Q: What does r2SCAN meta-GGA give for an O atom (bonded to 1 In, 1 Ga and 2 Zn; 2.76 Å from the defect) at an O vacancy holding one H (charge -1; as H on metal; the missing O was bonded to 1 In, 1 Ga and 2 Zn; nearest metals Ga at 1.9 Å, Zn at 2.1 Å, In at 2.3 Å, Ga at 2.4 Å and Zn at 2.5 Å) in amorphous InGaZnO4 (cooled at 270 K/ps) (remark: such values missed their lab check; a learned potential made the glass; metals trap two of the electrons, and in HSE06 such forms are almost never as stable as charge +1; the sign means little, as η is near 1)?
A: The oxygen-17 quadrupolar coupling C_Q is -3.35 MHz and the EFG asymmetry parameter η is 0.90.